TiMo8(100) (space group C2/m), 6.0 Å film
functional: SG4
remark: doubtful: it includes the strain energy of another functional's geometry
surface energy per unit area: 3.55 J/m^2